DFT results

bare Ru(0001) surface, Si atom (bonded to 3 O and C) of intact adsorbed Si(nPr)(OMe)3, coverage 0.63 per nm² by r²SCAN+rVV10 => shortest bond length Si-O 1.63 Å, longest bond length Si-O 1.66 Å, bond length Si-C 1.84 Å, height above the adsorbate-free surface's top heavy atom 3.1 Å